compound; space group; case; functional; remark; result; experimental value
DyRh2Si2; I4/mmm; -; r²SCAN; -; "density of states within about 0.2 eV of the Fermi level 0.654 states/eV per atom; spin polarisation near the Fermi level -36.33 %; largest spin moment on one atom 4.664 μB"; ordered moment = 9.9 μB (for Dy, neutron diffraction)
LaYFe₂CGe₂; Cm, No. 8; neutral V_Ge center (site 1 of 2), supercell size: 28 atoms; PBEsol+DMFT; -; "largest lasting moment of a d shell in the paramagnet 1.231 μB; largest instantaneous moment of a d shell 2.080 μB"; -
YAg₂Al; Fm-3m, No. 225; Zn_Ag center, substitution level 1/32; PET-OMat-S (machine-learned potential); -; substitution energy -0.12 eV; -
In₃AlGa₂Sb₆; P31m, No. 157; -; LDA; -; "shear modulus (Hill average) 25.99 GPa; Young's modulus (Hill average) 66.39 GPa; highest zone-centre vibration of the computed cell 296.7 cm⁻¹; energy of mixing from InGaSb2 and InAlSb2 in the P3m1 structure 1.411 meV/atom; Poisson's ratio (Hill average) 0.277; Vickers hardness (empirical estimate) 3.925 GPa"; -
Mg₅Rh₄Pt; P4/mmm, No. 123; (110) facet, t_film = 8.7 Å; OFR2; doubtful: it includes the strain energy of another functional's geometry; surface energy 1.67 J/m2; -
MnAu₈Cu₂; -; (110)-oriented film, ca. 8 Å thick, in the ordered crystal's own setting, outermost Au sites occupied by Pd; HSE06; -; work function 4.61 eV; -
KCdSbCl₆; P312, No. 149; neutral Sbᵢ center, supercell size: 27 atoms; N12-SX; -; "calculated widest gap near the Fermi level 1.753 eV; calculated gap between filled and empty levels 1.753 eV; net spin moment of the cell 1 μB; largest spin moment on one atom 0.513 μB"; -
PdSi₃P₄; I-42m, No. 121; neutral V_P center, 32-site supercell, all Δμ = 0 relative to the elemental phases; SevenNet-0 (machine-learned potential); -; formation energy 0.33 eV; -
Y5Ir2In4; Pbam; neutral In vacancy (13-fold site), 44-atom cell; PBEsol; -; density of states within about 0.4 eV of the Fermi level 0.610 states/eV per atom; -
CdAs₂ (cadmium diarsenide); I4₁22, No. 98; -; DSH; -; "calculated widest gap near the Fermi level 0.948 eV; calculated gap between filled and empty levels 0.948 eV"; band gap = 1.0 eV (298 K)
Co₃PtNi₂; P3m1, No. 156; (11-20) facet, t_film = 7.7 Å; PBEsol; -; work function 4.72 eV; -
TaNb₄Si₃; C2/c, No. 15; neutral Nb_Ta center, supercell size: 32 atoms; HISS; -; density of states within about 0.4 eV of the Fermi level 0.396 states/eV per atom; -